DFT-LDA gives a (110) film of NbRh (about 8 Å thick, with Co for the outermost Rh) (remark: doubtful) a WF of 4.39 eV.